Computed values

formula & symmetry & case & functional & remark & net μ$_{spin}$ per cell [μ_B] & maximum atom-resolved spin moment [μ_B] \\
\hline
trigonal KNiIrCl$_6$ & P312 & neutral H interstitial ($\mathrm{H_{i}}$), 27-atom cell & PBEsol & - & 5 & 1.402 \\
CdZn5S5Se & R3 & neutral Cu interstitial, 24-atom cell & AM05 & doubtful & 0.333 & 0.092 \\